{"compound": "wurtzite gallium(III) nitride", "space_group": "P6_3mc, hexagonal", "system": "H(i) defect, q = +1", "method": "PBEsol (partly with r2SCAN force constants) + T-matrix", "remark": "not checked against measurements; the defect's scattering is probably a little low; a weak resonance can come from the cell's size; rough, as an atom is too loosely held to be harmonic", "frequency of resonant phonon scattering [THz]": 2.2}
{"compound": "cubic boron monophosphide", "system": "La(B) defect, charge-neutral defect, La displaced from the lattice site after relaxation", "method": "r2SCAN + T-matrix", "remark": "not checked against measurements; rough, as an atom is too loosely held to be harmonic", "frequency of resonant phonon scattering [THz]": 1.1}
{"compound": "4H-carborundum", "system": "Mg(C) defect, 4H, C k site, neutral charge state, off-site Mg (interstitial–vacancy-like)", "method": "PBEsol (partly with r2SCAN force constants) + T-matrix", "remark": "not checked against measurements; from a small supercell, whose images affect the defect strongly", "frequency of resonant phonon scattering [THz]": 5.2}
{"compound": "zincblende aluminium phosphide", "system": "Sb(P) defect, charge-neutral", "method": "r2SCAN + T-matrix", "remark": "not checked against measurements", "frequency of resonant phonon scattering [THz]": 2.6}
{"compound": "beta-trisilicon tetranitride", "system": "In(Si) defect, q = -1", "method": "HSE06 (partly with r2SCAN force constants) + T-matrix", "remark": "not checked against measurements; the defect's scattering is probably a little low; a weak resonance can come from the cell's size; this method makes the pure crystal's conductivity far too high", "frequency of resonant phonon scattering [THz]": 3.7}
{"compound": "rhombohedral IGZO", "space_group": "R3m, rhombohedral", "system": "Ca(Ga) defect, ordered cell, defect charge -1", "method": "r2SCAN + T-matrix", "remark": "not checked against measurements; the defect's scattering is probably a little low; a weak resonance can come from the cell's size; the real, disordered material conducts heat much less well", "frequency of resonant phonon scattering [THz]": 2.4}
{"compound": "zincblende boron nitride", "system": "Al(B) defect, charge-neutral", "method": "HSE06 (partly with r2SCAN force constants) + T-matrix", "remark": "not checked against measurements", "frequency of resonant phonon scattering [THz]": 11}
{"compound": "cubic diamond (carbon)", "system": "Si(C) defect, charge-neutral", "method": "r2SCAN + T-matrix", "remark": "not checked against measurements", "frequency of resonant phonon scattering [THz]": 14}
{"compound": "cubic aluminium antimonide", "space_group": "F-43m, cubic", "system": "N(Sb) defect, charge-neutral", "method": "PBEsol (partly with r2SCAN force constants) + T-matrix", "remark": "not checked against measurements", "frequency of resonant phonon scattering [THz]": 2.9}
{"compound": "wurtzite aluminium nitride", "space_group": "P6_3mc, hexagonal", "system": "Ni(i) defect, charge-neutral", "method": "r2SCAN + T-matrix", "remark": "not checked against measurements", "frequency of resonant phonon scattering [THz]": 4.6}
{"compound": "cassiterite (stannic oxide)", "system": "vanadium substitutional on tin, q = +1", "method": "r2SCAN + T-matrix", "remark": "not checked against measurements; the defect's scattering is probably a little low; a weak resonance can come from the cell's size; the change in the bonds probably reaches beyond the atoms calculated", "frequency of resonant phonon scattering [THz]": 2.2}
{"compound": "cubic indium(III) phosphide", "space_group": "F-43m, cubic", "system": "Ru(In) defect, q = +1", "method": "HSE06 (partly with r2SCAN force constants) + T-matrix", "remark": "not checked against measurements; the defect's scattering is probably a little low; a weak resonance can come from the cell's size; from a small supercell, whose images affect the defect strongly", "frequency of resonant phonon scattering [THz]": 3.0}